an additional C atom in a-Ta₄N₅ (in one cell, at the most stable site, with nearby atoms Ta 2.11, Ta 2.19, Ta 2.19, Ta 2.27, Ta 2.27 Å away, without zero-point energy) was studied in r2SCAN (remark: not checked against measurements; a most stable site has a host atom moved to another place, and a lower one may have been missed; a learned potential made the glass), where its solution energy per atom at the lowest-energy site, referenced to diamond equals -0.58 eV.